Calculations on Al$_{3}$Ga$_{11}$Zn$_{6}$Ge$_{6}$N$_{26}$ (space group P3, #143) with r²SCAN yield a magnetic moment per atom of 0.00 μB/atom.